Simulation summary

When Ga in place of one Si atom 5.0 Å below the Ni/Si-terminated NiSi(010) surface (axes b < a < c) is calculated with BEEF-vdW on rescaled rev-vdW-DF2 geometries (remark: the same calculation in rev-vdW-DF2 missed its lab check on pure metals), the ΔE for host + GaH3(g) → host with Ga in place of one Si + 3/2 H2(g) + Si(s) is -1.05 eV. When Sb on W's site in amorphous W64B20N16 (mean over sites) is calculated with PBEsol on r2SCAN geometries (remark: not checked against measurements; a learned potential made the glass), the substitutional formation energy referenced to bulk Sb and bulk W is 2.64 eV. We ran RPBE on r2SCAN geometries on La substituted at the Ni position in non-crystalline Ni50Ta50 (mean value over the sites sampled) (remark: not checked against measurements; a learned potential made the glass; only 2 sites gave a value) and found that its substitutional formation energy referenced to bulk La and bulk Ni is 3.24 eV. When Li substituted at the Zr position in non-crystalline Cu50Zr50 (mean value over the sites sampled) is calculated with PBEsol on r2SCAN geometries (remark: not checked against measurements; a learned potential made the glass; only 1 site gave a value), the substitutional formation energy referenced to bulk Li and bulk Zr is 0.66 eV. When a single zirconium solute atom on a substitutional site 4.4 Å below the (110) surface of tungsten is calculated with rev-vdW-DF2 (remark: this method missed its lab check on pure metals), the formation energy of substitutional Zr on the W site (referenced to the elemental solids) is -0.08 eV. We ran BEEF-vdW on rescaled rev-vdW-DF2 geometries on Ge_Si in TiSi(210) (Si/Ti-terminated, site depth 3.4 Å) (axes b < c < a) (remark: the same calculation in rev-vdW-DF2 missed its lab check on pure metals) and found that its formation energy of substitutional Ge on the Si site (referenced to the elemental solids) is 0.54 eV and its solute segregation energy (zero at the corresponding site 5.0 Å deep, negative where this site is more stable) is 0.04 eV. We ran RPBE on rescaled rev-vdW-DF2 geometries on a single zirconium solute atom on a substitutional site 3.7 Å below the (110) surface of copper (remark: the same calculation in rev-vdW-DF2 missed its lab check on pure metals) and found that its formation energy of substitutional Zr on the Cu site (referenced to the elemental solids) is 0.43 eV. When Zn substituted at the Ta position in non-crystalline Ir45Ta55 (mean value over the sites sampled) is calculated with RPBE on r2SCAN geometries (remark: not checked against measurements; a learned potential made the glass; only 2 sites gave a value), the substitutional formation energy referenced to bulk Zn and bulk Ta is 0.46 eV. We ran rev-vdW-DF2 on Ag_Si in Ti5Si3(0001) (Si/Ti-terminated, site depth 2.6 Å) (remark: this method missed its lab check on pure metals) and found that its formation energy of substitutional Ag on the Si site (referenced to the elemental solids) is 2.61 eV and its solute segregation energy (zero at the corresponding site 5.1 Å deep, negative where this site is more stable) is -0.18 eV. When TiN(100) with Ru in place of one Ti atom 0.2 Å below the surface is calculated with RPBE on rescaled rev-vdW-DF2 geometries (remark: the same calculation in rev-vdW-DF2 missed its lab check on pure metals), the formation energy of substitutional Ru on the Ti site (referenced to the elemental solids) is 4.45 eV and the solute segregation energy (zero at the corresponding site 4.2 Å deep, negative where this site is more stable) is -0.64 eV. When In substituted at the Cu position in non-crystalline Cu50Zr50 (mean value over the sites sampled) is calculated with DFT (r2SCAN) (remark: not checked against measurements; a learned potential made the glass), the substitutional formation energy referenced to bulk In and bulk Cu is 0.16 eV. When one Ni atom filling a single Sc vacancy in the top atomic layer of the Sc-terminated (010) facet of ScSi (in the c < a < b setting) is calculated with BEEF-vdW on rescaled rev-vdW-DF2 geometries (remark: the same calculation in rev-vdW-DF2 missed its lab check on pure metals), the substitution energy relative to bulk Sc and ferromagnetic bulk Ni is 1.32 eV and the solute segregation energy (zero at the corresponding site 4.8 Å deep, negative where this site is more stable) is -0.87 eV. We ran rev-vdW-DF2 on substitutional Rh on the Si site 2.8 Å below the Si/Ti-terminated C54-TiSi2(131) surface (indices refer to a cell with a < b < c) (remark: this method missed its lab check on pure metals) and found that its formation energy of substitutional Rh on the Si site (referenced to the elemental solids) is 0.41 eV and its solute segregation energy (zero at the corresponding site 4.6 Å deep, negative where this site is more stable) is -0.57 eV. We ran BEEF-vdW on rescaled rev-vdW-DF2 geometries on Zn_Al in RuAl(110) (Al/Ru-terminated, site depth 2.1 Å) (remark: the same calculation in rev-vdW-DF2 missed its lab check on pure metals) and found that its formation energy of substitutional Zn on the Al site (referenced to the elemental solids) is 1.66 eV and its solute segregation energy (zero at the corresponding site 4.2 Å deep, negative where this site is more stable) is 0.00 eV. We ran BEEF-vdW on rescaled rev-vdW-DF2 geometries on nickel replacing one molybdenum atom 4.6 Å beneath the silicon-terminated (10-11) face of hexagonal MoSi2 (remark: the same calculation in rev-vdW-DF2 missed its lab check on pure metals) and found that its substitution energy relative to bulk Mo and ferromagnetic bulk Ni is 1.67 eV. We ran BEEF-vdW on rescaled rev-vdW-DF2 geometries on Ir in place of one Co atom in the top plane of the ferromagnetic Co(0001) surface (remark: the same calculation in rev-vdW-DF2 missed its lab check on pure metals) and found that its E_f(Ir_Co) vs. solid Ir and FM bulk Co is -0.07 eV and its solute segregation energy (zero at the corresponding site 4.0 Å deep, negative where this site is more stable) is -0.20 eV. When Na on Zr's site in amorphous Ni50Zr50 (mean over sites) is calculated with DFT (r2SCAN) (remark: not checked against measurements; a learned potential made the glass; only 2 sites gave a value), the substitutional formation energy referenced to bulk Na and bulk Zr is 1.95 eV. We ran BEEF-vdW on rescaled rev-vdW-DF2 geometries on Nb in place of one Rh atom 0.7 Å below the stepped Rh(211) surface (remark: the same calculation in rev-vdW-DF2 missed its lab check on pure metals) and found that its formation energy of substitutional Nb on the Rh site (referenced to the elemental solids) is -1.68 eV and its solute segregation energy (zero at the corresponding site 4.5 Å deep, negative where this site is more stable) is -0.01 eV. We ran r2SCAN+rVV10 on rescaled rev-vdW-DF2 geometries on scandium incorporated at one Al lattice site 5.7 Å beneath the NiAl(100) surface (Al-terminated) (remark: the same calculation in rev-vdW-DF2 missed its lab check on pure metals; the clean slab may be magnetic) and found that its formation energy of substitutional Sc on the Al site (referenced to the elemental solids) is 0.79 eV. We ran RPBE on r2SCAN geometries on La substituted at the Cu position in non-crystalline Cu50Zr50 (mean value over the sites sampled) (remark: not checked against measurements; a learned potential made the glass) and found that its substitutional formation energy referenced to bulk La and bulk Cu is 1.61 eV. We ran DFT (r2SCAN) on Sb on Ta's site in amorphous Ru50Ta50 (mean over sites) (remark: not checked against measurements; a learned potential made the glass; only 2 sites gave a value) and found that its substitutional formation energy referenced to bulk Sb and bulk Ta is 0.73 eV. When Na substituted at the Zr position in non-crystalline Ru50Zr50 (mean value over the sites sampled) is calculated with PBEsol on r2SCAN geometries (remark: not checked against measurements; a learned potential made the glass; only 1 site gave a value), the substitutional formation energy referenced to bulk Na and bulk Zr is 2.87 eV. When Zn in place of one Zr atom 4.3 Å below the Si-terminated ZrSi2(021) surface (axes c < a < b) is calculated with r2SCAN+rVV10 on rescaled rev-vdW-DF2 geometries (remark: the same calculation in rev-vdW-DF2 missed its lab check on pure metals; not fully relaxed), the formation energy of substitutional Zn on the Zr site (referenced to the elemental solids) is 4.66 eV and the solute segregation energy (zero at the corresponding site 4.6 Å deep, negative where this site is more stable) is 0.41 eV. When Hf in place of one Mo atom 1.4 Å below the Mo(100) surface is calculated with rev-vdW-DF2 (remark: this method missed its lab check on pure metals; run without spin, though it may be magnetic), the formation energy of substitutional Hf on the Mo site (referenced to the elemental solids) is -0.17 eV and the solute segregation energy (zero at the corresponding site 4.6 Å deep, negative where this site is more stable) is -0.09 eV. When the H_Rh defect 2.3 Å beneath the Al/Rh-terminated (110) surface of RhAl (H at the side of the vacancy, vacancy formation included) is calculated with RPBE on rescaled rev-vdW-DF2 geometries (remark: the same calculation in rev-vdW-DF2 missed its lab check on pure metals), the E_sub(H_Rh), references ½ H2 gas and solid Rh is 2.41 eV and the solute segregation energy (zero at the corresponding site 4.3 Å deep, negative where this site is more stable) is -0.36 eV. When Sn substituted at the Mo position in non-crystalline Mo2C (mean value over the sites sampled) is calculated with RPBE on r2SCAN geometries (remark: not checked against measurements; a learned potential made the glass), the substitutional formation energy referenced to bulk Sn and bulk Mo is 1.42 eV. We ran r2SCAN+rVV10 on rescaled rev-vdW-DF2 geometries on Zr in place of one Al atom 2.1 Å below the Al/Co-terminated CoAl(110) surface (remark: the same calculation in rev-vdW-DF2 missed its lab check on pure metals; the slab may have a lower magnetic state) and found that its formation energy of substitutional Zr on the Al site (referenced to the elemental solids) is 0.89 eV and its solute segregation energy (zero at the corresponding site 4.1 Å deep, negative where this site is more stable) is -0.33 eV. When substitutional In replacing one N atom in the outermost plane of the N-terminated ε-TaN(10-11) surface (In does not stay on-site when relaxed) is calculated with BEEF-vdW on rescaled rev-vdW-DF2 geometries (remark: the same calculation in rev-vdW-DF2 missed its lab check on pure metals; metastable, as the impurity lies lower away from the site), the substitutional formation energy of In on the N site, referenced to InH3(g) − 3/2 H2 for In and NH3(g) − 3/2 H2 for N is -0.34 eV. When scandium incorporated at one Si lattice site 4.6 Å beneath the NiSi2(111) surface (Si-terminated) is calculated with rev-vdW-DF2 (remark: this method missed its lab check on pure metals), the formation energy of substitutional Sc on the Si site (referenced to the elemental solids) is -0.65 eV. We ran RPBE on r2SCAN geometries on Na on Ti's site in amorphous Ti47N33O20 (mean over sites) (remark: not checked against measurements; a learned potential made the glass) and found that its substitutional formation energy referenced to bulk Na and bulk Ti is 2.44 eV. We ran BEEF-vdW on rescaled rev-vdW-DF2 geometries on one niobium atom incorporated in MnP-type RhSi at the rhodium lattice site 3.3 Å below the (011) surface terminated by silicon (b < a < c setting) (remark: the same calculation in rev-vdW-DF2 missed its lab check on pure metals) and found that its formation energy of substitutional Nb on the Rh site (referenced to the elemental solids) is 1.65 eV. When In substituted at the Ir position in non-crystalline Ir45Ta55 (mean value over the sites sampled) is calculated with PBEsol on r2SCAN geometries (remark: not checked against measurements; a learned potential made the glass; only 2 sites gave a value), the substitutional formation energy referenced to bulk In and bulk Ir is 1.52 eV.